Simulation summary

Compound, Symmetry, Case, Theory, Remark, Total reaction energy per atom removed [eV]
"Cl-covered monoclinic HfO₂(-111), 9.2 Cl atoms/nm²", -, "reaction Hf* + 4 Cl* + 4 C2H6(g) → Hf vacancy + Hf(C2H5)4(g) + 4 HCl(g) at a top Hf atom (originally bonded to 4 O and 3 Cl), 1.31 nm² cell", ωB97M-V//r2SCAN+rVV10, r2SCAN+rVV10 missed its lab check on which materials etch; includes the strain of a crowded layer; may include a rearrangement of the surface, 10.96
periodic bulk crystal of HfF₄, C2/c, etch reaction HfF4(s) + 2 CO(g) → HfF4(CO)2(g), r2SCAN+rVV10, -, 2.07
InF₃ (01-12) surface, -, "reaction In* + 3 F* + HCOOH(g) → In vacancy + InF2(HCOO)(g) + HF(g) at a top In atom (originally bonded to 6 F), 1.17 nm² cell", r2SCAN+rVV10, this method missed its lab check on which materials etch, 4.44
amorphous Al₂O₃ (7.2 F nm⁻²), -, "reaction Al* + 3 F* + 2 H(Me2amd)(g) → Al vacancy + AlF(Me2amd)2(g) + 2 HF(g) (Me2amd = N,N'-dimethylacetamidinate) at a top Al atom (originally bonded to 2 O and 2 F), 1.11 nm² cell", r2SCAN+rVV10, "this method missed its lab check on which materials etch; one patch of a glass that a learned potential made; the surface is metastable, as it has a lower form", 3.52
fivefold site of GaF₃(01-12), -, "reaction Ga* + 3 F* + 2 CH3OH(g) → Ga vacancy + GaF(OCH3)2(g) + 2 HF(g) at a top Ga atom (originally bonded to 5 F), 2.01 nm² cell", ωB97M-V//r2SCAN+rVV10, r2SCAN+rVV10 missed its lab check on which materials etch, 5.02
LaF₃ (0001) surface, -, "reaction La* + 3 F* + Sn(acac)2(g) → La vacancy + LaF2(acac)(g) + SnF(acac)(g) at a top La atom (originally bonded to 9 F), 1.33 nm² cell", ωB97M-V//r2SCAN+rVV10, r2SCAN+rVV10 missed its lab check on which materials etch, 5.82
amorphous AlF3, -, "reaction Al* + 3 F* + 2 HCl(g) → Al vacancy + AlFCl2(g) + 2 HF(g) at a top Al atom (originally bonded to 5 F), 1.39 nm² cell", HSE06-D3(BJ)//r2SCAN+rVV10, r2SCAN+rVV10 missed its lab check on which materials etch; one site of one small amorphous model, 4.24
fivefold site of ScF₃(100), -, "reaction Sc* + 3 F* + H(Me2amd)(g) → Sc vacancy + ScF2(Me2amd)(g) + HF(g) (Me2amd = N,N'-dimethylacetamidinate) at a top Sc atom (originally bonded to 5 F), 1.62 nm² cell", RPBE//r2SCAN+rVV10, r2SCAN+rVV10 missed its lab check on which materials etch; the vacancy's form may be peculiar to r2SCAN+rVV10, 4.73
CoCl2(10-14), -, "reaction Co* + 2 Cl* + 2 H2(g) → Co vacancy + CoH2(g) + 2 HCl(g) at a top Co atom (originally bonded to 5 Cl), 1.49 nm² cell", ωB97M-V//r2SCAN+rVV10, r2SCAN+rVV10 missed its lab check on which materials etch, 6.28
periodic bulk crystal of ZrO₂, P21/c, etch reaction ZrO2(s) + 4 HCOOH(g) → Zr(HCOO)4(g) + 2 H2O(g), RPBE//r2SCAN+rVV10, only r2SCAN+rVV10 has a lab check's verdict, 0.29
periodic bulk crystal of NiCl₂, R-3m, etch reaction NiCl2(s) + CH3OH(g) → NiCl(OCH3)(g) + HCl(g), r2SCAN+rVV10, -, 3.23
periodic bulk crystal of La₂O₃, P-3m1, etch reaction 1/2 La2O3(s) + 3 HCl(g) + PEt3(g) → LaCl3(PEt3)(g) + 1.5 H2O(g), ωB97M-V//r2SCAN+rVV10, only r2SCAN+rVV10 has a lab check's verdict, -0.69
fluorinated β-Ga₂O₃(010) with 11.6 F/nm², -, "reaction Ga* + 3 F* + 2 CH3CN(g) → Ga vacancy + GaF3(CH3CN)2(g) at a top Ga atom (originally bonded to 3 F and 2 O), 1.37 nm² cell", ωB97M-V//r2SCAN+rVV10, "not checked against measurements; the surface is metastable, as it has a lower form", 3.30
bulk MnCl2, R-3m, etch reaction MnCl2(s) + Hacac(g) → MnCl(acac)(g) + HCl(g), HSE06-D3(BJ)//r2SCAN+rVV10, only r2SCAN+rVV10 has a lab check's verdict, 2.28
HfF₄ in amorphous form, -, "reaction Hf* + 4 F* + 2 CH4(g) → Hf vacancy + HfF2(CH3)2(g) + 2 HF(g) at a top Hf atom (originally bonded to 6 F), 1.39 nm² cell", rev-vdW-DF2//r2SCAN+rVV10, r2SCAN+rVV10 missed its lab check on which materials etch; one site of one small amorphous model, 6.80
amorphous ZrF4, -, "reaction Zr* + 4 F* + Sn(acac)2(g) → Zr vacancy + ZrF3(acac)(g) + SnF(acac)(g) at a top Zr atom (originally bonded to 6 F), 1.39 nm² cell", rev-vdW-DF2//r2SCAN+rVV10, r2SCAN+rVV10 missed its lab check on which materials etch; one site of one small amorphous model, 2.01
bulk ZnF2, P42/mnm, etch reaction ZnF2(s) + 2 Hacac(g) → Zn(acac)2(g) + 2 HF(g), r2SCAN+rVV10, -, 1.75
"SnO₂(110) (rutile, fluorinated, F coverage 9.3 nm⁻²)", -, "reaction Sn* + 4 F* + Al(CH3)3(g) → Sn vacancy + SnF3(CH3)(g) + AlF(CH3)2(g) at a top Sn atom (originally bonded to 5 O and 1 F), 1.29 nm² cell", RPBE//r2SCAN+rVV10, r2SCAN+rVV10 missed its lab check on which materials etch; sensitive to the slab's thickness, 0.87
AlOF in amorphous form, -, "reaction Al* + 3 F* + SiI4(g) → Al vacancy + AlF2I(g) + SiFI3(g) at a top Al atom (originally bonded to 4 F and 2 O), in a rebuilt form of the surface, 1.39 nm² cell", rev-vdW-DF2//r2SCAN+rVV10, r2SCAN+rVV10 missed its lab check on which materials etch; one site of one small amorphous model, 4.51
bulk ZnO, P63mc, etch reaction ZnO(s) + 2 HCl(g) + 2 PMe3(g) → ZnCl2(PMe3)2(g) + H2O(g), ωB97M-V//r2SCAN+rVV10, only r2SCAN+rVV10 has a lab check's verdict, -1.98
clean (111) surface of bixbyite Y₂O₃, -, "reaction Y* + 3 HCl(g) + CO(g) → Y vacancy holding 3 H + YCl3(CO)(g) at a top Y atom (originally bonded to 5 O), 1.94 nm² cell", r2SCAN+rVV10, not checked against measurements, -0.85
periodic bulk crystal of LiF, Fm-3m, etch reaction LiF(s) + HCOOH(g) → Li(HCOO)(g) + HF(g), r2SCAN+rVV10, -, 2.58
SnF₄ (001) surface, -, "reaction Sn* + 4 F* + 2 Hacac(g) → Sn vacancy + SnF2(acac)2(g) + 2 HF(g) at a top Sn atom (originally bonded to 6 F), 1.65 nm² cell", HSE06-D3(BJ)//r2SCAN+rVV10, r2SCAN+rVV10 missed its lab check on which materials etch, 3.11
fluorinated In₂O₃(111) surface of the bixbyite phase at a F coverage of 3.4 nm⁻², -, "reaction In* + 3 F* + 3 SiCl4(g) → In vacancy + InCl3(g) + 3 SiFCl3(g) at a top In atom (originally bonded to 3 O and 3 F), 1.78 nm² cell", rev-vdW-DF2//r2SCAN+rVV10, r2SCAN+rVV10 missed its lab check on which materials etch, 2.34